First-principles data

formula & space group & theory & magnetization M [μB per atom] \\
\hline
MnRbO2 & Pmmn, No. 59 & r2SCAN+U+rVV10 & 0.0 \\
RbBe2(BO3)F2 & R-3c & r²SCAN & 0.0 \\